DFT results

[PBEsol] tetragonal Bi2Ba5OS (space group P4/mmm): formation energy = -1.59 eV per atom